{"formula": "MoO2(acac)2 adsorbed on Mo(110)", "case": "acac: acetylacetonate", "xc": "rev-vdW-DF2", "remark": "some starts fell apart, so it may be short-lived", "shortest Mo-Mo bond length at the adsorbate/surface interface [Å]": 2.72, "shortest C–Mo bond length between adsorbate and surface [Å]": 2.31, "shortest H–Mo bond length between adsorbate and surface [Å]": 2.05, "shortest O–Mo bond length between adsorbate and surface [Å]": 2.03, "longest intra-adsorbate C-C bond length [Å]": 1.52, "length of the longest Mo-O bond within the adsorbed species [Å]": 2.37}